DFT results

compound & symmetry & system & theory & result \\
\hline
Sm$_{3}$Ga$_{5}$SiO$_{14}$ & P3 & temperature: 300 & r²SCAN & lattice thermal conductivity κ$_{L}$ in the c direction at 300 K from the phonon BTE with the r2SCAN functional 1.73 W m-1 K-1 \\
Fe$_{3}$Pd & Fm-3m & - & r²SCAN & RMS Fermi velocity v$_{F}$,rms 5.52 10⁵ m/s; ω$_{p}$↑² − ω$_{p}$↓² (↑ majority spin, ↓ minority spin) 29.6 eV² \\